{"compound": "short-circuited Pt(111)/wurtzite AlN(0001)/Pt(111) capacitor", "system": "8 cation planes thick, fcc Pt strained to fit the film, abrupt single-domain model, with 1/3 H added for each outermost cation at its top interface, polarized away from the top interface, at the interface that the polarization points away from", "method": "r2SCAN+rVV10", "remark": "not checked against measurements; an electrode reconstructed", "area-normalised count of contacts from film nitrogen to electrode platinum [per nm²]": 8.0, "smallest interatomic separation between film-side N and electrode-side Pt [Å]": 2.16, "average N(film)–Pt(electrode) contact distance [Å]": 2.17, "area-normalised count of contacts from film aluminum to electrode platinum [per nm²]": 8.0, "smallest interatomic separation between film-side Al and electrode-side Pt [Å]": 2.98, "average Al(film)–Pt(electrode) contact distance [Å]": 2.98}